Simulation summary

Task: estimate the MACE-MPA-0 (machine-learned potential) result for hexagonal AlCTaZr (space group P-6m2).
Answer: formation energy per atom -0.6 eV/atom

Q: What does revPBE give for monoclinic CuFeLi4O4 (space group P2/m) (remark: doubtful: it includes the strain energy of another functional's geometry)?
A: The formation energy per atom is -1.3 eV/atom.